Q: What does optB88-vdW//r2SCAN+rVV10 give for the reaction O-H* + MoCl5 → O-MoCl4* + HCl on amorphous HfO₂ with 6.7×10¹⁴ OH/cm² (in-plane cell area 1.19 nm²) (remark: not checked against measurements; one patch of a glass that a learned potential made; other bonds change too)?
A: The reaction energy from the separated reactants to the adsorbed products is -2.12 eV, the reaction energy to the fully separated products, referenced to the separated reactants is -1.49 eV and the by-product desorption energy is 0.63 eV.

Q: What does HSE06 on r2SCAN geometries give for an In atom (bonded to 6 O; 3.90 Å from the defect) at an O vacancy holding two H (charge 0; as two H on metals; the missing O was bonded to 1 Ga and 3 Zn; nearest metals Zn at 1.7 Å, Zn at 1.9 Å, Zn at 2.5 Å, Ga at 3.1 Å and In at 3.4 Å) in amorphous InGaZnO₄ (a-InGaZnO₄) (remark: such values missed their lab check, which had only other elements; a learned potential made the glass)?
A: The ¹¹⁵In NQCC (C_Q) is 151 MHz.

Task: estimate the PBEsol result for a single Mo adatom on W(110) with Ge in a quarter of its top layer (remark: the same calculation in r2SCAN+rVV10 missed its lab check on metal adatoms; the adatom is metastable, as it's lower once it enters or rearranges the surface; the added element's arrangement is assumed).
Answer: ΔE_ads from the free atom (negative = exothermic) -5.406 eV

Task: estimate the HSE06 result for wurtzite Al₀.₆₇Sc₀.₃₃N alloyed with Lu at 12.5% of the cation sites (zero stress, one Al₂₆Sc₁₆Lu₆N₄₈ special quasirandom structure (SQS), single-domain) (remark: the same calculation in r2SCAN+rVV10 missed its lab check).
Answer: d33 38.7 pm/V, d31 -13.9 pm/V, d15 -1.8 pm/V and d33,f (clamped film, along c) 17.13 pm/V